Relaxed structures from a DFT study of the gas-phase ligand exchange Nb(CH3)2F3 + Al(CH3)3 → Nb(CH3)3F2 + Al(CH3)2F

They can include metastable forms and fragments. Learned potentials proposed many of the starting structures.

A free molecule (2 C, 3 F, 6 H and 1 Nb atoms, singlet), relaxed in ωB97X-D3(BJ):
12
pbc="F F F"
Nb -0.569 0.402 0.222
C 1 -0.133 1.548
H 1.705 -0.725 0.934
H 0.636 -0.762 2.373
H 1.527 0.754 1.932
C -0.407 -0.287 -1.78
H 0.544 -0.853 -1.81
H -1.231 -0.967 -2.043
H -0.342 0.549 -2.492
F 0.498 1.858 -0.299
F -1.349 -1.258 0.628
F -2.011 1.424 0.786

A free molecule (3 C, 2 F, 9 H and 1 Nb atoms, singlet), relaxed in ωB97X-D3(BJ):
15
pbc="F F F"
Nb 0.007 0.013 -0.017
C 2.014 0.079 0.681
H 2.682 0.573 -0.041
H 2.039 0.619 1.644
H 2.357 -0.955 0.859
C -1.352 1.57 0.486
H -1.355 2.369 -0.27
H -2.364 1.136 0.573
H -1.072 1.985 1.469
C -0.659 -1.644 -1.172
H -1.442 -1.297 -1.869
H 0.19 -2.021 -1.769
H -1.056 -2.451 -0.538
F 0.485 0.889 -1.617
F -0.473 -0.864 1.581

The products' complex (1 Al, 5 C, 3 F, 15 H and 1 Nb atoms, singlet), relaxed in ωB97X-D3(BJ):
25
pbc="F F F"
Nb 1.149 -0.804 -0.304
C 2.034 -1.137 1.608
H 3.112 -1.324 1.48
H 1.569 -2.009 2.097
H 1.877 -0.254 2.25
C 2.318 0.656 -1.319
H 3.382 0.414 -1.162
H 2.09 1.646 -0.889
H 2.099 0.683 -2.398
F 2.337 -2.077 -0.956
F -0.275 0.669 -1.044
F -0.386 -0.32 1.11
Al -1.431 0.921 0.307
C -1.066 2.649 1.126
H -1.531 2.734 2.123
H -1.465 3.479 0.518
H 0.015 2.831 1.254
C -0.31 -2.107 -1.161
H -1.341 -1.763 -0.998
H -0.11 -2.176 -2.243
H -0.17 -3.102 -0.706
C -3.196 0.208 -0.105
H -3.397 0.235 -1.19
H -3.996 0.788 0.385
H -3.31 -0.84 0.218

The reactants' complex (1 Al, 5 C, 3 F, 15 H and 1 Nb atoms, singlet), relaxed in ωB97X-D3(BJ):
25
pbc="F F F"
Nb 1.401 0.293 0.171
C 2.924 1.328 1.226
H 3.612 0.624 1.72
H 2.425 1.937 2.001
H 3.478 2.002 0.554
C 2.352 -0.812 -1.34
H 3.372 -0.463 -1.05
H 2.308 -1.904 -1.237
H 2.148 -0.493 -2.37
F 1.184 1.746 -0.982
F 1.526 -1.152 1.348
F -0.301 0.817 1.073
Al -1.751 -0.031 0.213
C -2.761 1.444 -0.58
H -3.229 2.086 0.185
H -2.119 2.09 -1.204
H -3.576 1.078 -1.229
C -2.48 -1.225 1.579
H -1.705 -1.888 2.001
H -3.275 -1.875 1.173
H -2.927 -0.667 2.421
C -0.663 -1.026 -1.162
H -1.625 -1.442 -1.534
H -0.24 -0.539 -2.053
H -0.078 -1.927 -0.923
